Simulation summary

| Crystal | Space group | System | Theory | Remark | Electron affinity [eV] |
|---|---|---|---|---|---|
| C3NH5Br | - | 2D sheet | r2SCAN | - | 2.87 |
| InS | - | Ga substituting for In (Ga_{In}) in a sheet, site fraction 1/18 | PBEsol | - | 4.54 |
| Rb2K2BeAs2 | R-3m | (11-20) surface, 5.7 Å film | HSE06 | - | 1.23 |
| ordered InSe0.75S0.25 | - | 2D sheet | PBEsol | doubtful | 4.40 |
| (100)-oriented ordered Cd0.4Hg0.6Te surface | Imm2 | 6.9 Å thick | BEEF-vdW | - | 4.28 |
| CdInSbSe | - | (11-20) film, about 9 Å thick (on the ordered crystal's own axes), with P for the outermost Sb | PBEsol | - | 4.34 |
| (11-20)-oriented SrGaSiH surface | P3m1 | 8.3 Å thick | HSE12 | - | 3.13 |
| (110)-oriented ordered Bi2S1.5Se1.5 surface | Pmc2_1 | 7.8 Å thick | LDA | - | 4.49 |
| (11-20)-oriented MgS2 surface | R-3m | 5.9 Å thick | r2SCAN | - | 3.56 |
| (100)-oriented Mg2CdZn2Se5 surface | Imm2 | 6.2 Å thick | LDA | - | 4.05 |
| PoSbBr | P3m1 | 2D sheet, 2-layer stack | r2SCAN+D3(BJ) | doubtful | 6.25 |
| (11-20)-oriented MgCdZn2Te4 surface | R3m | 4.4 Å thick | r2SCAN | - | 2.94 |
| Cs3VO2S2 | Imm2 | (100) surface, 13.0 Å film | r2SCAN | - | 2.00 |
| (100)-oriented Li2CdSiS4 surface | I-4 | 14.0 Å thick | r2SCAN | - | 2.78 |
| Cs2NH5 | Cm | (010) surface, 8.8 Å film | sX-LDA | - | 0.68 |
| Mg2Zn3S5 | Imm2 | (100) surface, 5.8 Å film | r2SCAN+D4 | - | 2.97 |